[AM05] CrB-type BaPb [Cmcm], (001) surface, 14.4 Å film: theoretical band gap = 0.00 eV
[r²SCAN] AgCu2Sn [Pmn21], In substituting for Sn, 1 in 8: density of states within about 0.4 eV of the Fermi level = 0.261 states/eV per atom
[GGA-PBE] CsCl-type LiPb, (110) surface plane, 7.4-Å-thick slab: surface energy = 0.45 J/m²
[GGA-PBE] monoclinic ordered Si0.5Ge0.125Sn0.375 [P2]: energy of formation = 0.14 eV per atom